Computed values

With DD-r2SCAN + one-dimensional multiphonon theory with HSE06 coupling, we obtain for the P-vacancy pair (P$_{C}$–V$_{C}$) in 4H-SiC (at the h site of C and the k site of C, spin moment 0 μB in charge state +1 and 1 μB in charge state 0) (remark: one charge is never the lowest (negative U); other routes probably dominate; such values missed their lab check badly, and real capture can be far faster) a hole capture cross-section σ$_p$ at 300 K via direct multiphonon emission, defect charge q = 0 before capture of 1.6e-23 cm². With HISS + one-dimensional multiphonon theory with HSE06 coupling, we obtain for Ca on Hf's site next to a vacancy of O in monoclinic HfO2 (P21/c) (on the O site with 3 Hf neighbours at a mean 2.08 Å, net spin 0 μB at charge +2 and 1 μB at charge +1, in a metastable form at charge +1) (remark: one charge is never the lowest (negative U); from an extrapolated curve; other routes probably dominate; such values missed their lab check badly, and real capture can be far faster) an electron-capture cross section of the +2 charge state at 300 K, direct multiphonon process of 2.1e-15 cm².